First-principles data

tetragonal CsAg$_{2}$F$_{6}$ (P4/m) | DFT-r2SCAN | magnetic moment 0.00 μB per atom
hexagonal TaMoCrC (P6$_{3}$mc) | DFT-r2SCAN | volume per atom 14.1 Å3/atom
orthorhombic Li$_{2}$FeN$_{2}$ (Ibam), double counting: fixed, bands: pbesol, kelvin: 600 | PBEsol+DMFT at 600 K with a fixed double counting, paramagnetic | DMFT gap in the paramagnetic phase 0.0 eV | DMFT mass enhancement 1.70 | γ per formula unit (DMFT) 14.5 mJ/(mol K²) | largest dynamically screened local magnetic moment along a single axis in the paramagnetic phase (DMFT) 0.77 μB | largest equal-time local moment ⟨m_z²⟩^(1/2) from dynamical mean-field theory (DMFT) 1.97 μB
rhombohedral dysprosium orthoferrite (DyFeO$_{3}$) (R3c) | hybrid HSE06, Reuss's bound at 300 K | Reuss bulk modulus B$_{R}$ at room temperature (HSE06) 136.8 GPa
NiAs-type RhBi, (10-10) surface | DFT-r2SCAN | surface energy γ 0.84 J m-2
cubic Ba$_{2}$PaVO$_{6}$ (Fm-3m), (110) surface | DFT-r2SCAN (remark: may be polar) | surface energy γ 1.04 J m-2
hexagonal Ni$_{2}$GaAlS$_{5}$ (P6$_{3}$mc) | r2SCAN+rVV10 | maximum local magnetic moment 1.33 μB | net magnetization 0.00 T | min(E$_{non}$-FM) − E$_{FM}$ -157 meV per magnetic atom
triclinic niobium dioxide (NbO$_{2}$) (P-1) | r2SCANh | computed direct band gap 0.85 eV | crystallographic density D$_{x}$ 4.79 g/cc | energy above the convex hull of competing phases 96 meV per atom; vs expt.: NbO2 (I41/a): density 5.9 g/cm³ (single crystal, 293 K)
orthorhombic CuCo$_{2}$Se$_{3}$ (Cmcm) | r2SCAN+rVV10 | crystallographic density D$_{x}$ 6.40 g/cc | energy above the convex hull of competing phases 220 meV per atom | atomisation energy per atom 3.81 eV/atom | DOS(E$_{F}$) 0.56 per eV per atom
BaNi2Al (P2/m) | DFT-r2SCAN | volume per atom 23.1 Å3/atom
rock-salt YN (Fm-3m) | DFT-HSE06 | computed energy band gap 1.10 eV; vs expt.: band gap 1.5 eV
trigonal Fe$_{2}$Rh$_{3}$Si (P-3m1), double counting: fixed, bands: r2scan, kelvin: 600 | r2SCAN+DMFT at 600 K with a fixed double counting, paramagnetic | DMFT gap in the paramagnetic phase 0.0 eV | largest dynamically screened local magnetic moment along a single axis in the paramagnetic phase (DMFT) 2.80 μB | largest equal-time local moment ⟨m_z²⟩^(1/2) from dynamical mean-field theory (DMFT) 2.96 μB